Calculations on a Cl atom (bonded to Si, and to Cu of the surface) of intact adsorbed SiMe3Cl on bare Cu<sub>2</sub>O(111) surface (adsorbed at a surface density of 0.81 × 10¹⁴ per cm²) with PBEsol ΔSCF on r2SCAN+rVV10 geometries (remark: not checked against measurements; another termination may be more stable; the surface is metastable, as it has a lower form; includes a rearrangement of the slab; at best metastable, as a reacted form is lower) yield a core-level Cl 2p3/2 binding-energy shift (relative to Cl bonded to Si in gaseous SiMe3Cl) of 0.19 eV.
Calculations on the Ti–N complex (Ti<sub>Ga</sub>–N<sub>O</sub>) in beta-gallium sesquioxide (C2/m) (charge 0, on the O site with 3 Ga at 1.84 to 1.94 Å and the Ga site with 6 O at 1.94 to 2.07 Å, atom: Ga with 1 N at 1.85 Å and 3 O at 1.85 to 1.88 Å, 1.9 Å from the defect) with r²SCAN yield a Bader charge of Ga (ground state) of 1.84 e and a change in the Bader charge of Ga (from the perfect crystal) of -0.07 e.